Computed values

HSE06 on r2SCAN geometries gives an O atom (bonded to 1 Ga and 3 Zn; 3.24 Å from the defect) at interstitial H (charge -1; as a hydroxyl; nearest metals Zn at 2.4 Å, Zn at 2.5 Å, Zn at 2.6 Å, Ga at 2.6 Å and Zn at 3.0 Å) in amorphous InGaZnO_x (In/Ga/Zn molar ratio 1/3/6) (remark: such values missed their lab check; a learned potential made the glass; metals trap two of the electrons, and in HSE06 such forms are almost never as stable as charge +1; includes a lasting rearrangement of the glass; the sign means little, as η is near 1) a quadrupole coupling C_Q of ¹⁷O of -2.13 MHz. rev-vdW-DF2 predicts that SiH(NMe2)3 adsorbed on bare Co(0001) (coverage 1.19 per nm², intact) (remark: at best metastable, as a reacted form is lower in r2SCAN+rVV10) has a shortest bond from adsorbate H to surface Co of 1.70 Å. a collision-limit estimate on CCSD(T)//PBE0-D3(BJ) with Lindemann falloff gives the gas-phase reaction Al(N(CH3)2)2(MeCp) → Al(N(CH3)2)(MeCp) + N(CH3)2 (remark: not checked against measurements) a log10 of an upper bound on the rate constant in s⁻¹ (300 °C, in 100 Pa of N2) of -12.2. HSE06-D3(BJ)//r2SCAN+rVV10 gives a full inhibitor layer of aniline (bound by aniline → C6H6N* + H*, opening a bond of the surface) on methyl-functionalized amorphous SiO2 (model of SiOCH) with 2.8 Si-CH3/nm² and 1.4 OH/nm² (1.45 nm² cell, 4.1 molecules per nm²) (remark: r2SCAN+rVV10 missed its lab check on layers' densities and losses; one patch of a glass that a learned potential made; sensitive to the site; the slab may have a lower form; this layer may not form) a mean reaction energy per molecule of -0.52 eV. scalar-relativistic ωB97M-V gives an isolated Ar⁰–Os⁰ atom pair (lowest electronic state found, spin-unrestricted) (remark: unlike r2SCAN's) a net number of unpaired spins (0.9 Å apart) of 0.00 and a net number of unpaired spins (2 Å apart) of 2. a collision-limit estimate on r2SCAN-D4//PBE0-D3(BJ) gives the gas-phase reaction Sr(acac)2 → Sr(acac) + acac (acac: acetylacetonato) (remark: not checked against measurements) a log10 of an upper bound on the high-pressure rate constant in s⁻¹ (200 °C) of -32.6, a log10 of an upper bound on the high-pressure rate constant in s⁻¹ (300 °C) of -23.3 and a log10 of an upper bound on the high-pressure rate constant in s⁻¹ (400 °C) of -16.8. PBE0-D3(BJ) on r2SCAN+rVV10 geometries predicts that one He atom in a-ZrSiO4 (at one cell's bottleneck, in a ring of 3 Zr, 4 Si and 7 O atoms, centred 1.59 Å from the nearest atom of the undisturbed glass, closest contact He to O 2.08 Å) (remark: the same calculation in r2SCAN+rVV10 missed its lab check on average over such films; a learned potential made the glass) has a barrier to permeation (highest point of the easiest path through the glass, relative to the free gas) of 0.85 eV and a barrier to diffusion (highest point of the easiest path through the glass, relative to the lowest site) of 0.90 eV. HSE06-D3(BJ)//r2SCAN+rVV10 predicts that the etch step HCl(g) → Cl (on 1 Ge) + H (on 1 O) (HCl splitting its H-Cl bond, starting over Ge and O) on adsorbate-free rutile GeO2(110) (1.07 nm² cell) (remark: not checked against measurements; sensitive to the slab's thickness) has a reaction energy (from the separated reactants to the product) of -1.84 eV. ωB97M-V//r2SCAN+rVV10 gives the reaction N-H* + Ru(tmm)(CO)3 → N-Ru(CO)3(tmm·H)* (Ru(tmm)(CO)3 = tricarbonyl(trimethylenemethane)ruthenium) at a full inhibitor layer of dichlorodimethylsilane (bound by SiMe2Cl2 + H* → SiC2H6Cl* + HCl; 2.6 per nm²), less one molecule per cell, on non-crystalline Si3N4 with 4.3 surface NH2 and 4.3 surface NH per square nanometer (1.16 nm² cell) (remark: not checked against measurements; its edge-sharing tetrahedra may be unusually reactive; one patch of a glass that a learned potential made; the slab has a lower form) a reaction energy (from the separated reactants to the adsorbed products) of -0.09 eV. r2SCAN meta-GGA gives a Ga atom (bonded to 4 O; 2.21 Å from the defect) at an O vacancy holding one H (charge -1; as H on metal; the missing O was bonded to 3 In and 1 Ga; nearest metals Ga at 1.5 Å, Zn at 1.9 Å, Ga at 2.2 Å, Zn at 3.2 Å and Ga at 3.3 Å) in amorphous InGaZnO4 (remark: not checked against measurements; a learned potential made the glass; metals trap two of the electrons, and in HSE06 such forms are almost never as stable as charge +1; without the cell's charged background, about 0.2 eV higher per unit of positive charge; with the core hole its sign may differ) an initial-state Ga 1s binding-energy shift (relative to its element's mean in the defect-free film) of 0.06 eV and an initial-state Ga 1s binding-energy shift (relative to the same atom without the defect) of -0.03 eV. HSE06 hybrid DFT gives Ca on Sn's site in rutile SnO2 (space group P42/mnm) a distance from the Ca atom to its nearest neighbour, O (charge -2) of 2.20 Å and a displacement of the Ca atom from the lattice site (charge -2) of 0.00 Å. r2SCAN+rVV10 gives the reaction Hf* + 2 In(CH3)3(g) → [2 In in Hf's place, with 2 CH3 adsorbed]* + Hf(CH3)4(g) at a top Hf atom (originally bonded to 6 O) on bare monoclinic HfO2(-111) (1.31 nm² cell) (remark: not checked against measurements) a reaction energy of the conversion of 2.42 eV. r2SCAN+rVV10 with HSE06 band edges gives In substituting for Al (In_Al) in B3 AlSb (with the pure elements as reservoirs) (remark: not checked against measurements) a formation energy with Fermi level in mid gap of 0.13 eV and a most stable charge with Fermi level in mid gap of 0.00 e. r2SCAN on HSE06 geometries gives a vacancy–P defect pair (V_N–P_N) in wurtzite GaN (charge 0, spin 1/2, about Cs symmetry, nucleus: Ga with 4 N at 1.94 to 1.96 Å, 5.57 Å from the atom with the most spin, mean of 2 alike) a quadrupole coupling eQVzz/h of ⁶⁹Ga of 5.29 MHz and a net spin on the atom (in its Voronoi cell) of 0.005 electrons. LDA on r2SCAN+rVV10 geometries predicts that a free-standing brookite TiO2(001) slab with 2 cation layers (indexed on a 9.2 × 5.4 × 5.1 Å cell, bare) (remark: not checked against measurements; these methods wrongly put other TiO2 phases below rutile) has an energy of the crystal that it was cut from relative to the bulk rutile (P42/mnm) phase of -31.7 meV per cation. r2SCAN+rVV10 predicts that the etch step (*Si)2SiF2 + H2O(g) → (*Si)SiF2(OH) + *SiH (H2O breaking the Si-Si back bond; once the site has reacted with 1 HF) on (111) surface of silicon with one H atop every top-layer Si atom (1.15 nm² cell) has a zero-point correction to the activation barrier (from the adsorbed state) of -0.11 eV, a zero-point correction to the transition-state energy (relative to the separated reactants) of -0.05 eV, a zero-point correction to the adsorption energy before reaction of 0.06 eV and a zero-point correction to the reaction energy (from the separated reactants to the product) of 0.01 eV. rev-vdW-DF2//r2SCAN+rVV10 predicts that Mo(110), with half a layer of O in threefold hollows (2×1), after adsorbing 7.2 F per nm² (1.12 nm² cell) (remark: a rebuilt layer, which a real surface needn't reach; r2SCAN+rVV10 missed its lab check on level shifts) has a work function of 6.00 eV and a change in work function from the unmodified surface of 0.67 eV. PBEsol + a wind-force scattering model predicts that the jump of one host Pt atom into a neighboring Pt vacancy in PtSi (space group Pnma) (2.87 Å jump with fractional vector -0.5, 0, 0.12) (remark: the same calculation in r2SCAN missed its lab check; the crystal distorts easily, so it may depend on the cell; its sign is often wrong in transition metals) has an electron-wind coefficient K, the wind's effective charge times the resistivity (negative if pushed along the electron flow) (current along the jump) of -493 μΩ cm and an electron-wind coefficient K, the wind's effective charge times the resistivity (negative if pushed along the electron flow) (current along a) of -381 μΩ cm. transition-state theory on r2SCAN+rVV10 gives isopropoxodimethylaluminium adsorbed on a full inhibitor layer of acetylacetone (enol) (bound by Hacac → C5H7O2* + ½ H2; 2.7 per nm²) on bare W(110) (1.48 nm² cell, gas at 10 Pa) (remark: not checked against measurements; with estimated vibrations) a log10 of the equilibrium fractional coverage by the intact molecule, ignoring reactions (250 °C) of -8.6. HSE06 hybrid DFT predicts that an N vacancy near the interface of Si3N4 on the polar faces of GaN (3.4 Å into the amorphous Si3N4 from interface 1, the Ga face, (0001), of GaN against Si3N4, total charge +1, reaction: the N vacancy + H2 → 2 H on its cations) (remark: one path at one site in one model; not checked against measurements) has a forward barrier of 0.74 eV, a reverse barrier of 1.68 eV and a reaction energy (final less initial state) of -0.94 eV. DFT (PBEsol) predicts that GaN with 6.25% cation-site Zr doping compensated by 2.08% cation-site vacancies in the layered-hexagonal (h-BN-type) phase, layers held planar (stress-free, one quasi-random Ga44Zr3N48 cell) (remark: the same calculation in HSE06 missed its lab check) has a computed band gap (counting any defect levels) of 1.35 eV. scalar-relativistic ωB97M-V predicts that an isolated pair of neutral Ar and Lu atoms (lowest electronic state found, head-on collision, by centre-of-mass energy) (remark: not checked against measurements) has a distance of closest approach (at 1000 eV) of 0.589 Å and a distance of closest approach (at 3000 eV) of 0.419 Å. r2SCAN meta-GGA gives fluorite NiSi2(110) with a flat, clean surface (primitive surface cell) a relaxation of the top interlayer spacing (negative if it contracts) of -0.3 %. r2SCAN on HSE06 geometries gives a H–P defect pair (H_i–P_C) in 4H-SiC (space group No. 186) (4H polytype, charge +1, spin 1/2, on the hexagonal site of C, about Cs symmetry, nucleus: Si with 3 C at 1.85 Å and 1 P at 2.15 Å, 2.48 Å from the atom with the most spin, mean of 2 alike) (remark: this charge is never the stable one) a net spin on the atom (in its Voronoi cell) of 0.015 electrons. r2SCAN meta-GGA gives interstitial H in monoclinic ZrO2 (space group P21/c) (charge +1, C1 symmetry, local vibrational mode: the highest of 2, mainly a stretch of O-H) a share of the mode's kinetic energy (on the defect's H) of 0.94 and a share of the mode's kinetic energy (on an O 0.98 Å from the defect's H) of 0.06. r2SCAN meta-GGA predicts that an In atom (bonded to 6 O; 3.19 Å from the defect) at interstitial H (charge +1; as a hydroxyl; nearest metals In at 2.3 Å, In at 2.5 Å, In at 2.6 Å, Ga at 2.6 Å and In at 3.2 Å) in amorphous InGaZnO_x (In/Ga/Zn molar ratio 5/1/3) (remark: such values missed their lab check, which had only other elements; a learned potential made the glass) has a quadrupole coupling C_Q of ¹¹⁵In of -200 MHz and a field-gradient asymmetry η of 0.74. r2SCAN meta-GGA gives an extra Ru atom in amorphous Ru50Ta50 (relaxed from the largest voids, mean over sites) (remark: a learned potential made the glass) a Bader charge of Ru (at the easiest hop's saddle) of -0.80 e, a Bader volume of Ru (at the easiest hop's saddle) of 17.5 Å³, a magnetic moment of Ru (at the easiest hop's saddle) of 0.0 μB and a distance from Ru to its nearest atom (at the easiest hop's saddle) of 2.44 Å. ωB97M-V//ωB97X-D3(BJ) predicts that the gas-phase dissociative electron attachment e⁻ + MoCpCl(CO)3 → MoCpCl(CO)2⁻ + CO (remark: not checked against measurements) has a thermochemical threshold energy at 0 K of -0.96 eV. r2SCAN-D4/SMD//B3LYP-D4 predicts that Si(CH3)2(NH2)–NHSiH3 + H2O (aqueous Si–N cleavage assisted by H3PO4, SiCN cluster model) (3 further explicit waters, etchant at 1 mol/L, associative path) (remark: this method missed its lab check) has a Gibbs energy of the reactant complex relative to the separated reactants (25 °C) of -23.7 kJ/mol, a Gibbs energy of the first transition state relative to the separated reactants (Si-O forms, 25 °C) of 16.9 kJ/mol, a Gibbs energy of the first intermediate relative to the separated reactants (adduct, 25 °C) of 1.3 kJ/mol, a Gibbs energy of the second transition state relative to the separated reactants (2 H transfers, 25 °C) of 13.5 kJ/mol, a Gibbs energy of the second intermediate relative to the separated reactants (adduct, 25 °C) of -36.1 kJ/mol and a Gibbs energy of the third transition state relative to the separated reactants (Si-N breaks, 25 °C) of -23.0 kJ/mol. r2SCAN+rVV10 gives a surface Ru atom (bonded to H and 9 Ru, and to Si of the adsorbate; 0.1 Å above the adsorbate-free surface's top heavy atom; one of 2 alike) beside reacted SiH3 (split into SiH (on Ru) and 2 × H (on Ru)) on bare Ru(0001) (coverage 0.99 per nm²) (remark: other products may be lower) a bond length Ru-H of 1.80 Å, a shortest bond length Ru-Ru of 2.64 Å, a longest bond length Ru-Ru of 2.84 Å and a bond length Ru-Si (to the adsorbate) of 2.37 Å. LAK on r2SCAN geometries predicts that an In atom (bonded to 5 O; 3.64 Å from the defect) at interstitial H (charge -1; as H on metal; nearest metals Zn at 1.6 Å, Ga at 1.8 Å, In at 3.0 Å, Zn at 3.5 Å and In at 3.5 Å) in amorphous InGaZnO_x (In/Ga/Zn molar ratio 2/1/2) (remark: such values missed their lab check, which had only other elements; a learned potential made the glass; usually not the lowest form at this charge; includes a lasting rearrangement of the glass) has a quadrupole coupling C_Q of ¹¹⁵In of 281 MHz. r2SCAN meta-GGA gives a Si dangling bond (backed by two N and one O) near the interface of SiO2 on Si3N4 (0.7 Å into the amorphous Si3N4 from interface 2) (remark: one site in one model; the same calculation in HSE06 missed its lab check) a transition level above valence band of amorphous Si3N4 (0/-1) of 1.71 eV.